Computed values

Q: What does transition-state theory on HSE06-D3(BJ)//r2SCAN+rVV10 give for the etch step (*Si)GeHF2 + HCl(g) → *SiH + GeHClF2(g) (HCl breaking the last Ge-Si back bond) on H-terminated Si(111) (one H per surface Si atom) (A$_{cell}$ = 1.15 nm²) (remark: r2SCAN+rVV10 missed its lab check on barriers)?
A: The log10 of the rate of crossing the barrier in s⁻¹ (from the gas at 1 Torr, per free site, 25 °C) is -23.0, the log10 of the rate of crossing the barrier in s⁻¹ (from the gas at 1 Torr, per free site, 250 °C) is -12.0, the log10 of the rate of crossing the barrier in s⁻¹ (from the gas at 1 Torr, per free site, 600 °C) is -6.1, the log10 of the rate constant of crossing the barrier in s⁻¹ (from the adsorbed state, 25 °C) is -17.9, the log10 of the rate constant of crossing the barrier in s⁻¹ (from the adsorbed state, 250 °C) is -5.2 and the log10 of the rate constant of crossing the barrier in s⁻¹ (from the adsorbed state, 600 °C) is 1.5.

Task: estimate the transition-state theory on RPBE//r2SCAN+rVV10 result for the etch step (*O)2SiF2 + HF(g) → (*O)SiF3 + *OH (HF breaking the Si-O back bond) on amorphous SiO$_{2}$ with 4.1 × 10¹⁴ F atoms/cm² (reacting Si: initial d(Si-F) = 1.56, 1.58 Å, d(Si-O) = 1.60, 1.61 Å, 1.61 Å bond broken, 1.45 nm² supercell) (remark: r2SCAN+rVV10 missed its lab check on barriers; one patch of a glass that a learned potential made; one site of one small amorphous model; the surface is metastable, as it has a lower form).
Answer: log10 of the rate of crossing the barrier in s⁻¹ (from the gas at 1 Torr, per free site, 25 °C) -15.6, log10 of the rate of crossing the barrier in s⁻¹ (from the gas at 1 Torr, per free site, 250 °C) -7.9 and log10 of the rate of crossing the barrier in s⁻¹ (from the gas at 1 Torr, per free site, 600 °C) -3.8